When the dissociation of H2O into OH and H in the gas phase is calculated with ωB97M-V//ωB97X-D3(BJ) (remark: not checked against measurements), the ΔE_diss(0 K) is 4.99 eV. When the AlH(N(CH3)2)2 surface species on (111)-oriented, Al/Sc-terminated Al3Sc is calculated with rev-vdW-DF2, the change in zero-point vibrational energy (ZPVE) upon adsorption is 0.04 eV, the net Bader charge of the adsorbate is -0.48 e, the ΔΦ upon adsorption (1 adsorbate per 1.16 nm²) is -0.50 eV and the wavenumber of the stiffest harmonic adsorbate mode is 2994 1/cm.